formula; case; functional; remark; result
gas-phase reaction MoCl4(NCMe)2 → MoCl4(NCMe) + MeCN; NCMe: acetonitrile; a collision-limit estimate on CCSD(T)//PBE0-D3(BJ); not checked against measurements; log10 of an upper bound on the high-pressure rate constant in s⁻¹ (200 °C) 12.2
gas-phase reaction Ti(C5Me5)Et3 → Ti(C5Me5)Et2 + Et; -; a collision-limit estimate on PBE0-D3(BJ); not checked against measurements; "log10 of an upper bound on the high-pressure rate constant in s⁻¹ (200 °C) -2.0; log10 of an upper bound on the high-pressure rate constant in s⁻¹ (300 °C) 1.7; log10 of an upper bound on the high-pressure rate constant in s⁻¹ (400 °C) 4.3"
gas-phase reaction Hf(NMe2)3(OCH2CF3) → Hf(NMe2)3 + OCH2CF3; -; a collision-limit estimate on CCSD(T)//PBE0-D3(BJ); not checked against measurements; "log10 of an upper bound on the high-pressure rate constant in s⁻¹ (200 °C) -39.3; log10 of an upper bound on the high-pressure rate constant in s⁻¹ (300 °C) -28.9; log10 of an upper bound on the high-pressure rate constant in s⁻¹ (400 °C) -21.6"
gas-phase reaction AlH → Al + H; -; a collision-limit estimate on ωB97M(2)//PBE0-D3(BJ); not checked against measurements; "log10 of an upper bound on the high-pressure rate constant in s⁻¹ (200 °C) -18.0; log10 of an upper bound on the high-pressure rate constant in s⁻¹ (300 °C) -12.2; log10 of an upper bound on the high-pressure rate constant in s⁻¹ (400 °C) -8.0"
gas-phase reaction Pd(acac)2 → Pd(acac) + acac; acac: acetylacetonato; a collision-limit estimate on PBE0-D3(BJ); not checked against measurements; "log10 of an upper bound on the high-pressure rate constant in s⁻¹ (200 °C) -14.7; log10 of an upper bound on the high-pressure rate constant in s⁻¹ (300 °C) -8.2; log10 of an upper bound on the high-pressure rate constant in s⁻¹ (400 °C) -3.7"
the gas-phase reaction Zr(NMe2)4 → Zr(NMe2)3 + NMe2; -; a collision-limit estimate on r2SCAN-D4//PBE0-D3(BJ); not checked against measurements; "log10 of an upper bound on the high-pressure rate constant in s⁻¹ (200 °C) -18.0; log10 of an upper bound on the high-pressure rate constant in s⁻¹ (300 °C) -11.5; log10 of an upper bound on the high-pressure rate constant in s⁻¹ (400 °C) -6.9"
gas-phase reaction MnCp(vtms)(CO)2 → MnCp(vtms)(CO) + CO; vtms: vinyltrimethylsilane; a collision-limit estimate on r2SCAN-D4//PBE0-D3(BJ); "not checked against measurements; the functionals disagree widely"; "log10 of an upper bound on the high-pressure rate constant in s⁻¹ (200 °C) -0.6; log10 of an upper bound on the high-pressure rate constant in s⁻¹ (300 °C) 2.8; log10 of an upper bound on the high-pressure rate constant in s⁻¹ (400 °C) 5.2"
gas-phase reaction ZnCl2(OH2) → ZnCl2 + H2O; -; a collision-limit estimate on PBE0-D3(BJ); not checked against measurements; "log10 of an upper bound on the high-pressure rate constant in s⁻¹ (200 °C) 9.7; log10 of an upper bound on the high-pressure rate constant in s⁻¹ (300 °C) 10.6; log10 of an upper bound on the high-pressure rate constant in s⁻¹ (400 °C) 11.3"